{"formula": "CaGeO5Sn", "sg": "#15", "xc": "the study of doping limits (r²SCAN, against HSE06's band edges)", "E_CBM − E_pin for n-type doping [eV]": -0.09, "p-type doping limit relative to the valence band maximum [eV]": 1.24}
{"formula": "AsBCa3O3", "sg": "#194", "xc": "hybrid DFT (HSE06)", "calculated minimum direct band gap [eV]": 3.11}
{"formula": "AsHK2", "sg": "#63", "xc": "r²SCAN, harmonic", "r2SCAN frequency of the lowest optical mode at Γ (negative values denote imaginary frequencies) [cm-1]": 71, "highest Γ-point phonon frequency without LO-TO splitting (r2SCAN) [cm-1]": 2007, "lowest cell-doubling phonon frequency (r2SCAN, negative if imaginary) [cm-1]": 34, "r²SCAN minimum phonon frequency (negative if imaginary, otherwise set to 0) [cm-1]": 0, "max. phonon freq. (r2SCAN) [cm-1]": 2023, "centre of gravity of the r²SCAN vibrational density of states [cm-1]": 302}
{"formula": "Ga2S2Se", "sg": "#109", "xc": "G0W0 with spin-orbit coupling", "calculated bandgap [eV]": 3.98}
{"formula": "AsCdGeP", "sg": "#24", "xc": "DFT (r2SCAN)", "electronic dielectric permittivity ε_el (r2SCAN meta-GGA)": 12.42}
{"formula": "La7LuTi8Sb8O48", "sg": "P312", "xc": "hybrid DFT (HSE06)", "bandgap calculated with spin–orbit coupling (SOC) [eV]": 4.72, "D_calc [g/cm3]": 5.65, "ΔE vs. competing phases [meV per atom]": 8}
{"formula": "ZnInAsSe", "sg": "R3m", "case": "(10-14) surface", "xc": "r²SCAN+rVV10", "specific surface energy [J m-2]": 0.75}
{"formula": "Ga4SbP3", "sg": "I-42m", "xc": "r²SCAN+rVV10", "heat of formation [eV per atom]": -0.40}
{"formula": "Au3Co2Hf3", "sg": "#123", "xc": "DFT (r2SCAN)", "net magnetic moment μ [μ_B/atom]": 0.27}
{"formula": "calcium-ferrite-type FeNaO4Sn", "case": "(0 0 1) facet", "xc": "r²SCAN+U", "ionisation energy [eV]": 5.96}
{"formula": "CdMgSe2", "sg": "#115", "xc": "r²SCAN+rVV10", "area fraction of {001} facets in the Wulff shape [%]": 3.7}
{"formula": "Ca16Cr15NbO48", "sg": "#2", "xc": "r²SCAN+U", "D_calc [g/cm3]": 4.46, "ΔE vs. competing phases [meV per atom]": 43}
{"formula": "CsDyS2", "sg": "#166", "xc": "optB86b-vdW", "heat of formation [eV per atom]": -1.98}
{"formula": "CuGa2LiS4", "sg": "#82", "xc": "HSE06+D3", "heat of formation [eV per atom]": -0.96}
{"formula": "As2U", "sg": "#129", "case": "(0 0 1) facet", "xc": "r²SCAN+rVV10", "specific surface energy [J m-2]": 0.90}
{"formula": "CaO3Sn2", "sg": "#54", "xc": "DFT (r2SCAN)", "electronic dielectric permittivity ε_el (r2SCAN meta-GGA)": 3.95}